Simulation summary

HSE06 gives Sr2PtAl [No. 160] (+2% uniaxial strain along [11-20]) a computed E_gap of 0.00 eV. PET-OMAD-S (machine-learned potential) predicts that SnSi6C7 [No. 160] has a softest optical mode frequency at q = 0 (negative if unstable) of 78.72 1/cm, an average lattice thermal conductivity at 300 K of 146.8 W/(m K), a 300 K lattice thermal conductivity (LTC) transverse to the c axis of 191.1 W/(m K), a κ_L along the c axis at 300 K of 58.19 W/(m K) and an average lattice thermal conductivity of the isotopically pure crystal at 300 K of 181.4 W/(m K). PBEsol gives TiTaMnNi [F-43m] (+1% biaxial strain in the (001) plane) a N(E) within ~0.2 eV of E_F of 1.088 states/eV per atom, an average electron speed at the Fermi level of 2.847 10⁵ m/s, an energy relative to the unstrained structure of 1.822 meV per atom and a mean in-plane normal stress in the tension-positive convention of 2.273 GPa. HSE12 predicts that Ag2AuTlTiSe4 [P-42m] has a computed direct band gap of 2.782 eV, a harmonic mean of the directional hole effective masses of 0.552 m_e, a G_Hill of 5.26 GPa, a Hill-averaged Young's modulus of 14.99 GPa, an elastic constant C11 of 49.11 GPa and an elastic constant C12 of 24.69 GPa. SOGGA gives MgZn2WN4 [No. 121] a computed direct band gap of 2.263 eV. PBEsol predicts that MgZn7S4Se4 [P3m1] has an elastic Debye temperature θ_D of 300.8 K. PBEsol gives LuIn2AuO6 [No. 2] a compression modulus of 136 GPa. HSEsol gives BaWO3 [No. 221] a V/N of 12.8 Å3/atom.